[DFT (r2SCAN)] orthorhombic Hf2Zn2Ga (Cmmm, #65): Bader volume averaged over Hf sites = 16.1 Å^3, Bader volume averaged over Zn sites = 16.4 Å^3, Bader volume averaged over Ga sites = 20.1 Å^3
[r2SCAN+U] cotunnite-type manganese(II) fluoride: Bader volume averaged over Mn sites = 9.7 Å^3, Bader volume averaged over F sites = 11.3 Å^3
[DFT (r2SCAN)] rhombohedral La3Ir2 (R-3c, #167): Bader volume averaged over La sites = 26.9 Å^3, Bader volume averaged over Ir sites = 34.6 Å^3
[r2SCAN+rVV10] triclinic C6H6I2N2O (P-1, #2): Bader volume averaged over C sites = 9.2 Å^3, Bader volume averaged over H sites = 4.9 Å^3, Bader volume averaged over O sites = 17.6 Å^3, Bader volume averaged over N sites = 14.8 Å^3, Bader volume averaged over I sites = 44.3 Å^3
[DFT (r2SCAN)] orthorhombic Eu5(BO3)3F (Pnma, #62): Bader volume averaged over Eu sites = 18.3 Å^3, Bader volume averaged over B sites = 1.7 Å^3, Bader volume averaged over O sites = 14.9 Å^3, Bader volume averaged over F sites = 14.8 Å^3
[DFT (r2SCAN)] Ca2Pt3Si (R-3m): Bader volume averaged over Ca sites = 12.4 Å^3, Bader volume averaged over Pt sites = 22.8 Å^3, Bader volume averaged over Si sites = 14.2 Å^3
[DFT (r2SCAN)] Zr3BTe (Cmcm): Bader volume averaged over Zr sites = 16.6 Å^3, Bader volume averaged over B sites = 17.6 Å^3, Bader volume averaged over Te sites = 30.3 Å^3
[DFT (r2SCAN)] Ba9Nb10O30 (P-1): Bader volume averaged over Ba sites = 21.1 Å^3, Bader volume averaged over Nb sites = 9.8 Å^3, Bader volume averaged over O sites = 12.9 Å^3
[r2SCAN+rVV10] orthorhombic La2Y3Se4 (Immm, #71): Bader volume averaged over La sites = 28.5 Å^3, Bader volume averaged over Y sites = 20.0 Å^3, Bader volume averaged over Se sites = 31.7 Å^3
[DFT (r2SCAN)] CuIn2S4 (Fd-3m): Bader volume averaged over Cu sites = 14.1 Å^3, Bader volume averaged over In sites = 14.8 Å^3, Bader volume averaged over S sites = 25.5 Å^3
[DFT (r2SCAN)] orthorhombic FeCu6Zn5 (Cmmm, #65): Bader volume averaged over Fe sites = 11.8 Å^3, Bader volume averaged over Cu sites = 12.7 Å^3, Bader volume averaged over Zn sites = 12.2 Å^3
[r2SCAN+U] Na2TlNiO4 (P2/m): Bader volume averaged over Na sites = 7.9 Å^3, Bader volume averaged over Tl sites = 15.4 Å^3, Bader volume averaged over Ni sites = 8.4 Å^3, Bader volume averaged over O sites = 13.6 Å^3
[r2SCAN+rVV10] SiC3H9Cl (P21/m): Bader volume averaged over Si sites = 4.6 Å^3, Bader volume averaged over C sites = 14.8 Å^3, Bader volume averaged over H sites = 7.1 Å^3, Bader volume averaged over Cl sites = 33.6 Å^3
[DFT (r2SCAN)] YbNiIr (Imma): Bader volume averaged over Yb sites = 14.2 Å^3, Bader volume averaged over Ni sites = 13.5 Å^3, Bader volume averaged over Ir sites = 20.5 Å^3
[r2SCAN+rVV10] triclinic C13H13ClCuN2O3 (P-1, #2): Bader volume averaged over N sites = 11.9 Å^3, Bader volume averaged over H sites = 6.1 Å^3, Bader volume averaged over Cu sites = 10.8 Å^3, Bader volume averaged over C sites = 9.5 Å^3, Bader volume averaged over O sites = 15.4 Å^3, Bader volume averaged over Cl sites = 31.3 Å^3
[DFT (r2SCAN)] orthorhombic Zr3Ag4Zn2 (Cccm, #66): Bader volume averaged over Zr sites = 15.9 Å^3, Bader volume averaged over Ag sites = 20.2 Å^3, Bader volume averaged over Zn sites = 16.4 Å^3